With LDA, we obtain for the (100) face of Ag₅Sn (Cmmm) (8.4 Å film) an E_vac − EF of 4.62 eV. With PBEsol+DMFT, we obtain for the (110) face of Ti₅Zn₄Al (P4/mmm) (4.0 Å film) a largest screened d-shell local moment in the paramagnetic phase of 0.868 μ_B, a max. instantaneous d moment of 1.897 μ_B and an effective mass enhancement of 1.949.